With HSE06 on r2SCAN geometries, we obtain for a Zn atom (bonded to 4 O; 3.85 Å from the defect) at an O vacancy holding two H (charge +2; as one H on metal and a hydroxyl; the missing O was bonded to 1 Ga and 3 Zn; nearest metals Zn at 1.9 Å, Zn at 2.0 Å, Zn at 2.3 Å, Ga at 3.1 Å and Zn at 3.4 Å) in a-InGaZnO (In:Ga:Zn = 2:1:3) (remark: such values missed their lab check; a learned potential made the glass) a ⁶⁷Zn quadrupolar coupling constant C_Q of 31.6 MHz.
Calculations on a Zn atom (bonded to 4 O and 1 H; to 4 O without the defect; 1.81 Å from the defect) at interstitial H (charge -1; as H on metal; nearest metals Zn at 1.7 Å, Zn at 1.8 Å, In at 2.9 Å, Zn at 3.0 Å and Zn at 3.2 Å) in amorphous oxide of In and Zn in the atomic ratio 1:2 with HSE06 on r2SCAN geometries (remark: such values missed their lab check; a learned potential made the glass; usually not the lowest form at this charge) yield a ⁶⁷Zn quadrupolar coupling constant C_Q of -16.1 MHz.
Calculations on a Zn atom (bonded to 4 O; 2.74 Å from the defect) at interstitial H (charge +1; as a hydroxyl; nearest metals Zn at 2.2 Å, Zn at 2.3 Å, Zn at 2.5 Å, Zn at 2.7 Å and Zn at 2.7 Å) in amorphous oxide of In and Zn in the atomic ratio 1:3 with r2SCAN (remark: such values missed their lab check; a learned potential made the glass) yield a ⁶⁷Zn quadrupolar coupling constant C_Q of 22.3 MHz and an EFG asymmetry parameter η of 0.47.
Calculations on a Zn atom (bonded to 4 O; 2.92 Å from the defect) at an O vacancy holding two H (charge 0; as two H on metals; the missing O was bonded to 2 Ga and 1 Zn; nearest metals Ga at 1.8 Å, Zn at 2.0 Å, Zn at 3.0 Å, Zn at 3.1 Å and Ga at 3.2 Å) in amorphous oxide of Ga and Zn in the atomic ratio 1:1 with LAK on r2SCAN geometries (remark: such values missed their lab check; a learned potential made the glass; includes a lasting rearrangement of the glass) yield a ⁶⁷Zn quadrupolar coupling constant C_Q of -18.9 MHz.
With HSE06 on r2SCAN geometries, we obtain for a Zn atom (bonded to 3 O and 1 H; to 4 O without the defect; 1.75 Å from the defect) at an O vacancy holding two H (charge 0; as two H on metals; the missing O was bonded to 1 Ga and 3 Zn; nearest metals Zn at 1.7 Å, Zn at 2.0 Å, Ga at 2.3 Å, Zn at 2.9 Å and Ga at 3.2 Å) in a-InGaZnO (In:Ga:Zn = 1:3:2) (remark: such values missed their lab check; a learned potential made the glass) a ⁶⁷Zn quadrupolar coupling constant C_Q of -14.3 MHz.
Calculations on a Zn atom (with a share of the trapped electrons; neighbours O at 1.99, 2.01 and 2.13 Å; nearest metal Zn at 2.48 Å; 1.72 Å from the defect) at an O vacancy holding one H (charge -1; as H on metal; the missing O was bonded to 4 Zn; nearest metals Zn at 1.6 Å, Zn at 1.7 Å, Zn at 1.7 Å, Zn at 2.2 Å and Zn at 3.5 Å) in amorphous Ga-Zn oxide (Ga:Zn = 1:5) with r2SCAN (remark: such values missed their lab check; a learned potential made the glass; metals trap two of the electrons, and in HSE06 such forms are almost never as stable as charge +1) yield a ⁶⁷Zn quadrupolar coupling constant C_Q of 17.9 MHz and an EFG asymmetry parameter η of 0.71.
With LAK on r2SCAN geometries, we obtain for a Zn atom (bonded to 4 O at 1.91 to 2.04 Å) (the higher in coupling of 2 such) in amorphous oxide of In and Zn in the atomic ratio 1:5 (quenched structure 4, no defects) (remark: such values missed their lab check; a learned potential made the glass) a ⁶⁷Zn quadrupolar coupling constant C_Q of 23.9 MHz.
Calculations on a Zn atom (bonded to 5 O; 3.65 Å from the defect) at an O vacancy with one H 2.1 Å away (charge -1; as H on metal; the missing O was bonded to 3 Ga; the metals nearest to the vacant site are Ga at 1.5 Å, Ga at 1.7 Å, Ga at 2.5 Å, Ga at 3.5 Å and Zn at 3.5 Å) in amorphous oxide of Ga and Zn in the atomic ratio 5:1 with LAK on r2SCAN geometries (remark: such values missed their lab check; a learned potential made the glass; metals trap two of the electrons; the sign means little, as η is near 1) yield a ⁶⁷Zn quadrupolar coupling constant C_Q of -21.2 MHz.
Calculations on a Zn atom (bonded to 4 O at 1.91 to 2.09 Å) in a-InGaZnO (In:Ga:Zn = 1:1:4) (quenched structure 5, no defects) with r2SCAN with semicore states (remark: such values missed their lab check; a learned potential made the glass) yield a ⁶⁷Zn quadrupolar coupling constant C_Q of 48.1 MHz.
With HSE06 on r2SCAN geometries, we obtain for a Zn atom (bonded to 4 O; 2.60 Å from the defect) at interstitial H (charge -1; as a hydroxyl; nearest metals Zn at 2.4 Å, Ga at 2.6 Å, Zn at 2.6 Å, Ga at 2.6 Å and Zn at 3.0 Å) in amorphous oxide of Ga and Zn in the atomic ratio 1:2 (remark: such values missed their lab check; a learned potential made the glass; metals trap two of the electrons, and in HSE06 such forms are almost never as stable as charge +1; the sign means little, as η is near 1) a ⁶⁷Zn quadrupolar coupling constant C_Q of -10.5 MHz.
With r2SCAN, we obtain for a Zn atom (bonded to 4 O; 3.43 Å from the defect) at an O vacancy (charge 0; the missing O was bonded to 1 In, 1 Ga and 1 Zn; nearest metals Ga at 1.6 Å, In at 1.6 Å, Zn at 2.0 Å, In at 3.3 Å and Zn at 3.4 Å) in amorphous In-Ga-Zn oxide (In:Ga:Zn = 2:1:2) (remark: such values missed their lab check; a learned potential made the glass; the sign means little, as η is near 1) a ⁶⁷Zn quadrupolar coupling constant C_Q of -19.1 MHz and an EFG asymmetry parameter η of 0.90.
Calculations on a Zn atom (bonded to 4 O; 3.66 Å from the defect) at interstitial H (charge -1; as H on metal; nearest metals Zn at 1.6 Å, In at 2.3 Å, In at 2.6 Å, Zn at 3.7 Å and Ga at 3.7 Å) in a-InGaZnO (In:Ga:Zn = 3:1:1) with r2SCAN (remark: such values missed their lab check; a learned potential made the glass; usually not the lowest form at this charge; includes a lasting rearrangement of the glass) yield a ⁶⁷Zn quadrupolar coupling constant C_Q of -31.3 MHz and an EFG asymmetry parameter η of 0.18.
With r2SCAN, we obtain for a Zn atom (neighbours O at 1.95, 1.97 and 2.04 Å; H at 1.61 Å; nearest metal Zn at 2.80 Å; 1.61 Å from the defect) at an O vacancy holding two H (charge 0; as two H on metals; the missing O was bonded to 1 In and 2 Zn; nearest metals Zn at 1.9 Å, In at 2.1 Å, Zn at 2.1 Å, Zn at 2.8 Å and Zn at 3.0 Å) in a-InGaZnO (In:Ga:Zn = 5:1:6) (remark: such values missed their lab check; a learned potential made the glass; includes a lasting rearrangement of the glass; the sign means little, as η is near 1) a ⁶⁷Zn quadrupolar coupling constant C_Q of -15.5 MHz and an EFG asymmetry parameter η of 0.95.
Calculations on a Zn atom (neighbours O at 1.96, 2.00 and 2.03 Å; H at 1.57 Å; nearest metal Zn at 2.72 Å; 1.57 Å from the defect) at an O vacancy with one H 2.3 Å away (charge +1; as H on metal; the missing O was bonded to 1 In, 1 Ga and 2 Zn; the metals nearest to the vacant site are Ga at 2.0 Å, Zn at 2.2 Å, Zn at 2.4 Å, In at 3.0 Å and Ga at 3.1 Å) in am-InGaZnO4 with LAK on r2SCAN geometries (remark: such values missed their lab check; a learned potential made the glass) yield a ⁶⁷Zn quadrupolar coupling constant C_Q of -18.4 MHz and an EFG asymmetry parameter η of 0.77.
With HSE06 on r2SCAN geometries, we obtain for a Zn atom (bonded to 4 O; 3.72 Å from the defect) at interstitial H (charge +1; as a hydroxyl; nearest metals Ga at 2.3 Å, Ga at 2.4 Å, Ga at 2.6 Å, Zn at 2.6 Å and Zn at 3.0 Å) in amorphous oxide of Ga and Zn in the atomic ratio 2:1 (remark: such values missed their lab check; a learned potential made the glass) a ⁶⁷Zn quadrupolar coupling constant C_Q of 25.0 MHz.
Calculations on a Zn atom (bonded to 5 O; 2.36 Å from the defect) at interstitial H (charge -1; as a hydroxyl; nearest metals Zn at 2.4 Å, Zn at 2.5 Å, Zn at 2.5 Å, Zn at 2.6 Å and In at 3.0 Å) in amorphous oxide of In and Zn in the atomic ratio 2:1 with HSE06 on r2SCAN geometries (remark: such values missed their lab check; a learned potential made the glass; it may ionize in a larger cell; metals trap two of the electrons, and in HSE06 such forms are almost never as stable as charge +1) yield a ⁶⁷Zn quadrupolar coupling constant C_Q of -12.0 MHz.
With LAK on r2SCAN geometries, we obtain for a Zn atom (bonded to 4 O; 3.40 Å from the defect) at an O vacancy with one H 2.4 Å away (charge -1; as H on metal; the missing O was bonded to 2 In, 1 Ga and 1 Zn; the metals nearest to the vacant site are In at 1.7 Å, Ga at 1.9 Å, Zn at 2.3 Å, In at 2.6 Å and Zn at 3.4 Å) in a-InGaZnO (In:Ga:Zn = 1:3:6) (remark: such values missed their lab check; a learned potential made the glass; it may ionize in a larger cell; metals trap two of the electrons, and in HSE06 such forms are almost never as stable as charge +1) a ⁶⁷Zn quadrupolar coupling constant C_Q of 24.0 MHz.
Calculations on a Zn atom (bonded to 4 O at 1.94 to 2.08 Å) (the higher in coupling of 2 such) in a-InGaZnO (In:Ga:Zn = 1:2:1) (quenched structure 7, no defects) with r2SCAN with semicore states (remark: such values missed their lab check; a learned potential made the glass; the sign means little, as η is near 1) yield a ⁶⁷Zn quadrupolar coupling constant C_Q of -22.9 MHz.
With r2SCAN with semicore states, we obtain for a Zn atom (bonded to 5 O at 1.91 to 2.22 Å) in amorphous In-Ga-Zn oxide (In:Ga:Zn = 3:2:1) (defect-free, quenched sample 7) (remark: such values missed their lab check; a learned potential made the glass) a ⁶⁷Zn quadrupolar coupling constant C_Q of 21.0 MHz.